compound & case & theory & remark & initial-state contribution to the O 1s binding energy shift from the average over O atoms in the defect-free film [eV] & ΔE_B(O 1s, initial state) with respect to the same site in the defect-free cell [eV] \\
\hline
amorphous phase of InGaZnO4 (3 K/ps quench) & O atom (bonded to 1 In, 1 Ga and 2 Zn; 2.89 Å from the defect) at an O vacancy holding one H (charge -1; as H on metal; the missing O was bonded to 1 Ga and 2 Zn; nearest metals Ga at 1.8 Å, Zn at 2.0 Å, Zn at 2.7 Å, Ga at 3.0 Å and Ga at 3.3 Å) & r²SCAN & not checked against measurements; a learned potential made the glass; metals trap two of the electrons, and in HSE06 such forms are almost never as stable as charge +1; includes a lasting rearrangement of the glass; without the cell's charged background, about 0.2 eV higher per unit of positive charge; with the core hole its sign may differ & 0.50 & 0.04 \\